Simulation summary

orthorhombic Al$_3$GaSb$_2$As$_2$ (#42) | PBE | V/N 26.8 Å³/atom
cubic Tl$_4$SnS$_4$ (#215) | PBEsol | m$_h$* (harmonic average over directions) 0.442 m_e | Voigt–Reuss–Hill shear modulus 3.97 GPa | Young's modulus (Voigt–Reuss–Hill average) 11.39 GPa | elastic stiffness coefficient c$_{11}$ 39.44 GPa | elastic stiffness coefficient c$_{12}$ 23.92 GPa